Formula, Case, Method, Remark, Adsorption energy (negative if bound) [eV]
"RuO₄* on NH-precovered Ru(10-15), 8.9 NH nm⁻²", surface cell area 1.35 nm², rev-vdW-DF2, "this method missed its lab check on clean surfaces; the layer rearranges into a higher form than its reference, and a lower one may exist", -4.45